Simulation summary

formula	space group	system	functional	result
GaAl2PAs2	Imm2	(010) surface, 12.0 Å film	DFT-PBE	E_vac − E_VBM 5.26 eV
alpha-cristobalite GeO2(0 0 1) slab	-	7.3 Å slab	DFT-PBE	surface energy 1.36 J m⁻²
Al3NSb2	No. 156	-	DFT-HSE06	calculated band gap 0.00 eV
1T-PtSe2	No. 164	atomically thin sheet, 2-layer slab	optB88-vdW	E_vac − E_CBM 4.87 eV